Simulation summary

Formula  Case  Method  Remark  Half the slab's total excess 2D stress along the 5.01 Å lattice vector (tensile positive) [N/m]  Surface excess stress per side of the slab, at right angles to the 5.01 Å cell axis (negative if compressive) [N/m]  Absolute off-diagonal in-plane component of the excess stress tensor per face, with one axis along the 5.01 Å cell edge [N/m]
free-standing (101) slab of polar orthorhombic (Pca21) HfO2 with 8 cation layers  polar axis c, with 1 HF taken up on each face per 36 Å² cell  r2SCAN+rVV10  not checked against measurements; includes the effect of the field from its faces' net charge  -2.98  1.65  0.55